DFT results

Task: estimate the rev-vdW-DF2 result for Hf(OMe)4 adsorbed on bare Ru(0001) (coverage 0.99 × 10¹⁴ cm⁻², molecular state).
Answer: shortest bond from adsorbate Hf to surface Ru 2.61 Å